Au₃FrS₂ (space group P-3m1) by r2SCAN + spin-orbit coupling → valence spin splitting 0.00 meV, valence spin splitting coefficient α 0.00 eV Å, conduction spin splitting 0.00 meV, conduction spin splitting coefficient α 0.00 eV Å
Y₄PTe₃ (space group Cmmm) by r2SCAN+rVV10 → states at the Fermi level per eV per atom of its element (Y 4d) 0.67, states at the Fermi level per eV per atom of its element (P 3p) 0.042, states at the Fermi level per eV per atom of its element (Te 5s) 0.004, states at the Fermi level per eV per atom of its element (Te 5p) 0.074
Fe₃Li₄TeO₁₂ (space group P2) by r2SCAN+U → energy above hull 132 meV/atom, density 4.44 g/cm³, formation energy with spin-orbit coupling -1.496 eV/atom
SnMgAc₂S₆ (space group P2₁/c), 119Sn Mössbauer resonance by DFT (r2SCAN) → isomer shift against CaSnO3 or SnO2 (Sn) 1.08 mm/s, quadrupole splitting (Sn) -0.51 mm/s, field gradient Vzz (Sn) 6.14 ×10²¹ V/m², field gradient's asymmetry (Sn) 0.18
Al₃Sc₄Si (space group Pmm2) by DFT (r2SCAN) → elastic constant (C11) 123 GPa, elastic constant (C12) 75.5 GPa, elastic constant (C13) 39.1 GPa, elastic constant (C22) 96.7 GPa, elastic constant (C23) 49.9 GPa, elastic constant (C33) 180 GPa
Mg2Ir2Zn3 (space group C2/m) by DFT (r2SCAN) → mean Bader basin volume (Mg) 5.5 Å³, mean Bader basin volume (Ir) 26.3 Å³, mean Bader basin volume (Zn) 13.0 Å³
YSiO₂N (space group Cmcm) by DFT (r2SCAN) → electron density of states mass 0.52 m_e, effective density of conduction states at 300 K 9.4e+18 per cm³, distance to the next conduction band 0.63 eV, hole mass 1.4 m_e, hole density of states mass 1.6 m_e, effective density of valence states at 300 K 5.2e+19 per cm³
Cu₂CaSr (space group R3m) by r2SCAN+rVV10 → elastic constant (C11) 63.5 GPa, elastic constant (C12) 28.0 GPa, elastic constant (C13) 14.1 GPa, elastic constant (C33) 37.8 GPa, elastic constant (C44) 8.3 GPa, elastic constant (C14) 2.9 GPa
TaMgCa₂O₆ (space group P2₁/c) by DFT (r2SCAN) → bulk over shear modulus 2.17, longitudinal sound speed 6.47 km/s, transverse sound speed 3.45 km/s, mean sound speed 3.86 km/s, Debye temperature 502 K, minimum lattice thermal conductivity 1.4 W/(m K)
HoDyNBr₃ (space group C2/m) by r2SCAN+rVV10 (remark: 4f levels left out) → energy above hull 4 meV/atom, density 6.41 g/cm³
ZrKSe₂F (space group P2₁/m) by r2SCAN+rVV10 → nearest neighbours (Zr–F) 2.00 Å, nearest neighbours (K–F) 2.57 Å, nearest neighbours (Zr–Se) 2.64 Å
Sn₃La₅Ca (space group P6₃/mcm) by DFT (r2SCAN) → resistivity times mean free path along worst axis 62.7 ×10⁻¹⁶ Ω m², spin polarisation of current -10 %